Calculated properties

Crystal; Space group; Functional; Result
TiPd₁₄Sn; P4/mmm; r²SCAN; "nearest-neighbour bond length d(Ti–Pd) 2.73 Å; first-neighbor distance r(Pd–Pd) 2.75 Å; nearest-neighbour bond length d(Pd–Sn) 2.77 Å"
Zr4PdAu; Cmmm; r²SCAN; "nearest-neighbour bond length d(Zr–Au) 2.95 Å; nearest-neighbour bond length d(Zr–Pd) 2.95 Å"
C10H22CoN4O16P4; P-1; r2SCAN+U+rVV10; nearest-neighbour bond length d(Co–O) 2.06 Å
Ba₂UMg₂As₄; C2/m; r2SCAN+rVV10; "nearest-neighbour bond length d(Mg–As) 2.61 Å; nearest-neighbour bond length d(U–As) 2.91 Å; nearest-neighbour bond length d(Ba–As) 3.37 Å"
CsUTaS₆; P312; r2SCAN+rVV10; "nearest-neighbour bond length d(Ta–S) 2.44 Å; nearest-neighbour bond length d(U–S) 2.54 Å; nearest-neighbour bond length d(Cs–S) 3.48 Å"
Cs2PdSe2; Immm; r2SCAN+rVV10; "nearest-neighbour bond length d(Pd–Se) 2.51 Å; nearest-neighbour bond length d(Cs–Se) 3.62 Å"
Ca2EuRuO6; Pc; r²SCAN; "nearest-neighbour bond length d(Ru–O) 1.94 Å; nearest-neighbour bond length d(Ca–O) 2.24 Å; nearest-neighbour bond length d(Eu–O) 2.30 Å"
PtTeS; C2/m; r2SCAN+rVV10; "nearest-neighbour bond length d(Pt–S) 2.43 Å; nearest-neighbour bond length d(Pt–Te) 2.64 Å"
MgZr₇; Fm3̄m; r²SCAN; "nearest-neighbour bond length d(Mg–Zr) 3.20 Å; first-neighbor distance r(Zr–Zr) 3.20 Å"
SrLaAuTe₃; Pnma; r2SCAN+rVV10; "nearest-neighbour bond length d(Au–Te) 2.69 Å; nearest-neighbour bond length d(La–Te) 3.25 Å; nearest-neighbour bond length d(Sr–Te) 3.37 Å"
RbLiFe2I8; P-3; r2SCAN+U+rVV10; "nearest-neighbour bond length d(Fe–I) 2.55 Å; nearest-neighbour bond length d(Li–I) 2.96 Å; nearest-neighbour bond length d(Rb–I) 4.10 Å"
Sr₅Ag₂Bi₅; C2/m; r2SCAN+rVV10; "nearest-neighbour bond length d(Ag–Bi) 2.84 Å; first-neighbor distance r(Bi–Bi) 3.23 Å; nearest-neighbour bond length d(Sr–Ag) 3.37 Å; nearest-neighbour bond length d(Sr–Bi) 3.41 Å"